Simulation summary

[optB88-vdW//r2SCAN+rVV10] dehydrated a-SiO2 (1.4 free OH nm⁻², strained and exposed Si), MoOCl4 adsorbed, 1.45 nm² periodic slab model (remark: not checked against measurements; one patch of a glass that a learned potential made; the slab has a lower form): adsorption energy of the intact molecule, negative when bound = -0.88 eV
[r2SCAN+rVV10] amorphous Al2O3 with 7.2 OH per nm², WCl5 adsorbed on a full inhibitor layer of aniline (bound by aniline + OH* → C6H6N* + H2O; 4.5 per nm²), 1.11 nm² cell (remark: not checked against measurements; one patch of a glass that a learned potential made; the slab has a lower form): adsorption energy of the intact molecule, negative when bound = -0.44 eV
[rev-vdW-DF2//r2SCAN+rVV10] bare W(110) surface, tetraisopropoxohafnium adsorbed on a full inhibitor layer of aniline (bound by aniline → C6H6N* + ½ H2; 2.0 per nm²), less one molecule per cell,, 1.48 nm² periodic slab model (remark: not checked against measurements): adsorption energy of the intact molecule, negative when bound = -2.77 eV
[rev-vdW-DF2//r2SCAN+rVV10] a-Si3N4 slab terminated by NH2 (4.3 nm⁻²) and NH (4.3 nm⁻²), hexamethyldisilazane adsorbed, 1.16 nm² periodic slab model (remark: not checked against measurements; one patch of a glass that a learned potential made; the slab has a lower form): adsorption energy of the intact molecule, negative when bound = -0.74 eV
[r2SCAN+rVV10] bare Ru(0001) surface, RuO4 adsorbed on a full inhibitor layer of butylphosphonic acid (bound by BuPO3H2 → PC4H10O3* + ½ H2; 5.7 per nm²), less one molecule per cell,, 1.57 nm² periodic slab model (remark: not checked against measurements; it binds more strongly between the inhibitors; the adsorbed precursor is ionized, so this holds only at about one per cell; the reference layer relaxed to a lower form): adsorption energy of the intact molecule, negative when bound = -1.42 eV
[ωB97M-V//r2SCAN+rVV10] amorphous HfO2 with 6.7 OH per nm², acetic acid adsorbed, 1.19 nm² cell (remark: not checked against measurements; one patch of a glass that a learned potential made): adsorption energy of the intact molecule, negative when bound = -1.31 eV
[r2SCAN+rVV10] clean TiN(100), tricarbonyl(trimethylenemethane)ruthenium adsorbed on a full inhibitor layer of 1,2,4-triazole (bound by triazole → C2H2N3* + ½ H2; 5.6 per nm²), 1.78 nm² periodic slab model (remark: not checked against measurements): adsorption energy of the intact molecule, negative when bound = -0.65 eV